HfTi2Cr2N5 (R3m), R3m order with 30% unlike pairs by HSE06 (remark: not the ground state) -> largest spin moment on one atom 2.502 μB